DFT results

| compound | space group | case | theory | remark | highest phonon wavenumber at q = 0 (without LO–TO splitting) [1/cm] |
|---|---|---|---|---|---|
| Mg2ZnN2 | C2/m | - | DFT-PBEsol | without LO-TO splitting | 667 |
| Cd2Zn3Se3Te2 | R3m | +0.5% biaxial strain in the (11-20) plane | Stillinger-Weber (force field) | without LO-TO splitting | 311 |